Computed values

Compound & System & Theory & Remark & Result \\
\hline
CH$_{3}$CHO* + O* -> CH$_{3}$CO* + OH* on Mo (110) & - & harmonic transition-state theory on RPBE//rev-vdW-DF2 & a lower path, on which other bonds change too, may exist & log10 of the forward rate constant in s⁻¹ at 200 °C, per site at unit coverages -2.9; log10 of the forward rate constant in s⁻¹ at 300 °C, per site at unit coverages -0.1; log10 of the forward rate constant in s⁻¹ at 400 °C, per site at unit coverages 1.9; log₁₀(k_−1/s⁻¹), reverse step, per site with θ = 1 for each reacting adsorbate, T = 300 °C 4.7 \\
elementary reaction Al(CH$_{3}$)$_{2}$Cl* → Al(CH$_{3}$)Cl* + CH$_{3}$* on the Al-terminated (001) surface of θ-phase CuAl$_{2}$ with copper preadsorbed at 21.9 atoms/nm² & surface cell area 1.46 nm² & harmonic transition-state theory on r2SCAN+rVV10//rev-vdW-DF2 & the same calculation in rev-vdW-DF2 missed its lab check on clean surfaces' barriers; the surface itself rearranges; the layer rearranges into a lower form than its reference; an adsorbed state may be short-lived; it may split as it lands; the layer has a lower arrangement that the search missed; the barrier may be too high, as the path starts above the reactants' lowest state; counts from the reactant's rearranged layer; the top may be too high, as its layer is in a higher form than the reactant's; the layer is metastable; may be too fast, as any rise to the separated fragments isn't counted & log10(k$_{1}$/s⁻¹), forward step, T = 200 °C 7.4; log10(k$_{1}$/s⁻¹), forward step, T = 300 °C 8.5; log10(k$_{1}$/s⁻¹), forward step, T = 400 °C 9.2 \\
loss of one Cl atom from adsorbed BHCl to the Rh(211) surface, leaving BH* and Cl* & - & harmonic transition-state theory on optB88-vdW//rev-vdW-DF2 & the same calculation in rev-vdW-DF2 missed its lab check on barriers & log10(k$_{1}$/s⁻¹), forward step, T = 200 °C 10.4; log10(k$_{1}$/s⁻¹), forward step, T = 300 °C 10.8; log10(k$_{1}$/s⁻¹), forward step, T = 400 °C 11.0; log₁₀(k_−1/s⁻¹), reverse step, per site with θ = 1 for each reacting adsorbate, T = 300 °C 4.1 \\
reaction Al(iPr-amd)(C2H5)* → Al(iPr-amd)* + C2H5* on Al/Co-terminated CoAl(110) & iPr-amd: N,N'-diisopropylacetamidinate & harmonic transition-state theory on rev-vdW-DF2 & this method missed its lab check on barriers & log10(k$_{1}$/s⁻¹), forward step, T = 200 °C 12.8; log10(k$_{1}$/s⁻¹), forward step, T = 300 °C 12.9; log10(k$_{1}$/s⁻¹), forward step, T = 400 °C 13.0; log₁₀(k_−1/s⁻¹), reverse step, per site with θ = 1 for each reacting adsorbate, T = 300 °C 7.6 \\
reaction of surface-bound MoNF$_{2}$ with one hydrogen adatom that leaves MoNF and HF adsorbed on the Mo/N-terminated (001) face of beta-phase Mo$_{2}$N & - & harmonic transition-state theory on rev-vdW-DF2 & this method missed its lab check on barriers & log10 of the forward rate constant in s⁻¹ at 200 °C, per site at unit coverages -4.7; log10 of the forward rate constant in s⁻¹ at 300 °C, per site at unit coverages -1.4; log10 of the forward rate constant in s⁻¹ at 400 °C, per site at unit coverages 0.9; log₁₀(k_−1/s⁻¹), reverse step, per site with θ = 1 for each reacting adsorbate, T = 300 °C 10.3 \\
loss of one H atom from adsorbed CCH$_{2}$CH$_{2}$C to the Ru(0001) surface, leaving CCH$_{2}$CHC* and H* & - & harmonic transition-state theory on optB88-vdW//rev-vdW-DF2 & the same calculation in rev-vdW-DF2 missed its lab check on barriers & log10(k$_{1}$/s⁻¹), forward step, T = 200 °C 7.7; log10(k$_{1}$/s⁻¹), forward step, T = 300 °C 8.6; log10(k$_{1}$/s⁻¹), forward step, T = 400 °C 9.3; log₁₀(k_−1/s⁻¹), reverse step, per site with θ = 1 for each reacting adsorbate, T = 300 °C 6.9 \\
reaction TaNI* + H* → TaN* + HI* on N-terminated ε-TaN(10-11) & - & harmonic transition-state theory on optB88-vdW//rev-vdW-DF2 & the same calculation in rev-vdW-DF2 missed its lab check on barriers; only an estimate, as no saddle converged & log10 of the forward rate constant in s⁻¹ at 200 °C, per site at unit coverages -16.6; log10 of the forward rate constant in s⁻¹ at 300 °C, per site at unit coverages -11.6; log10 of the forward rate constant in s⁻¹ at 400 °C, per site at unit coverages -8.0; log₁₀(k_−1/s⁻¹), reverse step, per site with θ = 1 for each reacting adsorbate, T = 300 °C 8.7 \\
loss of one H atom from adsorbed CH$_{2}$NH to the Co(0001) surface, leaving CH$_{2}$N* and H* & - & harmonic transition-state theory on RPBE//rev-vdW-DF2 & - & log10(k$_{1}$/s⁻¹), forward step, T = 200 °C 6.2; log10(k$_{1}$/s⁻¹), forward step, T = 300 °C 7.4; log10(k$_{1}$/s⁻¹), forward step, T = 400 °C 8.3; log₁₀(k_−1/s⁻¹), reverse step, per site with θ = 1 for each reacting adsorbate, T = 300 °C 2.8; reactive sticking coefficient at 300 °C (log10) -5.5 \\
the reaction HCHO* → HCO* + H* on Ir(211) & - & harmonic transition-state theory on r2SCAN+rVV10//rev-vdW-DF2 & the same calculation in rev-vdW-DF2 missed its lab check on barriers & log10(k$_{1}$/s⁻¹), forward step, T = 200 °C 12.9; log10(k$_{1}$/s⁻¹), forward step, T = 300 °C 12.9; log10(k$_{1}$/s⁻¹), forward step, T = 400 °C 12.9; log₁₀(k_−1/s⁻¹), reverse step, per site with θ = 1 for each reacting adsorbate, T = 300 °C 5.0; reactive sticking coefficient at 300 °C (log10) 0.0 \\
elementary step W(CO)$_{5}$* + * → W(CO)$_{4}$* + CO* on W(110) & - & harmonic transition-state theory on r2SCAN+rVV10//rev-vdW-DF2 & the same calculation in rev-vdW-DF2 missed its lab check on barriers & log10(k$_{1}$/s⁻¹), forward step, T = 200 °C 9.7; log10(k$_{1}$/s⁻¹), forward step, T = 300 °C 10.2; log10(k$_{1}$/s⁻¹), forward step, T = 400 °C 10.6; log₁₀(k_−1/s⁻¹), reverse step, per site with θ = 1 for each reacting adsorbate, T = 300 °C 8.0 \\
ScCl$_{2}$(ads) → ScCl(ads) + Cl(ads) on Al$_{3}$Sc(111) with mixed Al/Sc termination & - & harmonic transition-state theory on r2SCAN+rVV10//rev-vdW-DF2 & the same calculation in rev-vdW-DF2 missed its lab check on barriers & log10(k$_{1}$/s⁻¹), forward step, T = 200 °C 2.8; log10(k$_{1}$/s⁻¹), forward step, T = 300 °C 4.5; log10(k$_{1}$/s⁻¹), forward step, T = 400 °C 5.7; log₁₀(k_−1/s⁻¹), reverse step, per site with θ = 1 for each reacting adsorbate, T = 300 °C 12.2 \\
CCC* → C2* + C* on the Si-terminated (011) surface of MnP-type RhSi (b < a < c) & - & harmonic transition-state theory on rev-vdW-DF2 & this method missed its lab check on barriers & log10(k$_{1}$/s⁻¹), forward step, T = 200 °C -10.6; log10(k$_{1}$/s⁻¹), forward step, T = 300 °C -6.4; log10(k$_{1}$/s⁻¹), forward step, T = 400 °C -3.5; log₁₀(k_−1/s⁻¹), reverse step, per site with θ = 1 for each reacting adsorbate, T = 300 °C 1.4 \\
the reaction Mo(CO)5* → Mo(CO)4* + CO* on Si-terminated tetragonal MoSi2(112) & - & harmonic transition-state theory on r2SCAN+rVV10//rev-vdW-DF2 & the same calculation in rev-vdW-DF2 missed its lab check on barriers & log10(k$_{1}$/s⁻¹), forward step, T = 200 °C 7.5; log10(k$_{1}$/s⁻¹), forward step, T = 300 °C 8.3; log10(k$_{1}$/s⁻¹), forward step, T = 400 °C 8.8; log₁₀(k_−1/s⁻¹), reverse step, per site with θ = 1 for each reacting adsorbate, T = 300 °C 6.2 \\
the reaction SiH2I* → SiH2* + I* on Ni/Si-terminated NiSi(010) (axes b < a < c) & - & harmonic transition-state theory on optB88-vdW//rev-vdW-DF2 & the same calculation in rev-vdW-DF2 missed its lab check on barriers & log10(k$_{1}$/s⁻¹), forward step, T = 200 °C 9.4; log10(k$_{1}$/s⁻¹), forward step, T = 300 °C 9.9; log10(k$_{1}$/s⁻¹), forward step, T = 400 °C 10.2; log₁₀(k_−1/s⁻¹), reverse step, per site with θ = 1 for each reacting adsorbate, T = 300 °C 3.6 \\
the reaction TiBr4* → TiBr3* + Br* on Si-terminated TiSi(210) (axes b < c < a) & - & harmonic transition-state theory on optB88-vdW//rev-vdW-DF2 & the same calculation in rev-vdW-DF2 missed its lab check on barriers & log10(k$_{1}$/s⁻¹), forward step, T = 200 °C 11.7; log10(k$_{1}$/s⁻¹), forward step, T = 300 °C 11.8; log10(k$_{1}$/s⁻¹), forward step, T = 400 °C 11.9; log₁₀(k_−1/s⁻¹), reverse step, per site with θ = 1 for each reacting adsorbate, T = 300 °C 8.7; reactive sticking coefficient at 300 °C (log10) 0.0 \\
the reaction CH3NH2* → CH2NH2* + H* on Al/Ir-terminated IrAl(110) & - & harmonic transition-state theory on optB88-vdW//rev-vdW-DF2 & the same calculation in rev-vdW-DF2 missed its lab check on barriers & log10(k$_{1}$/s⁻¹), forward step, T = 200 °C 3.9; log10(k$_{1}$/s⁻¹), forward step, T = 300 °C 5.4; log10(k$_{1}$/s⁻¹), forward step, T = 400 °C 6.4; log₁₀(k_−1/s⁻¹), reverse step, per site with θ = 1 for each reacting adsorbate, T = 300 °C 2.9; reactive sticking coefficient at 300 °C (log10) -2.6 \\
the reaction CH2CHOH* → CH2COH* + H* on Ni(111) & - & harmonic transition-state theory on rev-vdW-DF2 & this method missed its lab check on barriers & log10(k$_{1}$/s⁻¹), forward step, T = 200 °C 8.8; log10(k$_{1}$/s⁻¹), forward step, T = 300 °C 9.5; log10(k$_{1}$/s⁻¹), forward step, T = 400 °C 10.0; log₁₀(k_−1/s⁻¹), reverse step, per site with θ = 1 for each reacting adsorbate, T = 300 °C 7.8; reactive sticking coefficient at 300 °C (log10) 0.0 \\
surface reaction Al(CH$_{3}$)Br(a) → AlBr(a) + CH$_{3}$(a) over Al-terminated TiAl(110) (γ phase) & - & harmonic transition-state theory on rev-vdW-DF2 & this method missed its lab check on barriers & log10(k$_{1}$/s⁻¹), forward step, T = 200 °C 7.9; log10(k$_{1}$/s⁻¹), forward step, T = 300 °C 8.6; log10(k$_{1}$/s⁻¹), forward step, T = 400 °C 9.1; log₁₀(k_−1/s⁻¹), reverse step, per site with θ = 1 for each reacting adsorbate, T = 300 °C 11.4 \\
the reaction cyclo[CH2CH2CH2CHCH]* → cyclo[CH2CH2CHCHCH]* + H* on Al-terminated Al3Ti(110) & - & harmonic transition-state theory on optB88-vdW//rev-vdW-DF2 & the same calculation in rev-vdW-DF2 missed its lab check on barriers & log10(k$_{1}$/s⁻¹), forward step, T = 200 °C 1.7; log10(k$_{1}$/s⁻¹), forward step, T = 300 °C 3.5; log10(k$_{1}$/s⁻¹), forward step, T = 400 °C 4.8; reactive sticking coefficient at 300 °C (log10) -7.8 \\
CH$_{3}$C(CH$_{3}$)NCCHN(ads) → CH$_{3}$C(CH$_{2}$)NCCHN(ads) + H(ads) on CoSi(100) with mixed Co/Si termination & - & harmonic transition-state theory on RPBE//rev-vdW-DF2 & - & log10(k$_{1}$/s⁻¹), forward step, T = 200 °C 5.2; log10(k$_{1}$/s⁻¹), forward step, T = 300 °C 6.5; log10(k$_{1}$/s⁻¹), forward step, T = 400 °C 7.5; log₁₀(k_−1/s⁻¹), reverse step, per site with θ = 1 for each reacting adsorbate, T = 300 °C 8.7 \\
reaction IrCp(CO)* → Ir(CO)* + (Cp)* on Si-terminated IrSi(011) (axes b < a < c) & - & harmonic transition-state theory on rev-vdW-DF2 & this method missed its lab check on barriers & log10(k$_{1}$/s⁻¹), forward step, T = 200 °C 9.6; log10(k$_{1}$/s⁻¹), forward step, T = 300 °C 10.2; log10(k$_{1}$/s⁻¹), forward step, T = 400 °C 10.6; log₁₀(k_−1/s⁻¹), reverse step, per site with θ = 1 for each reacting adsorbate, T = 300 °C 8.4 \\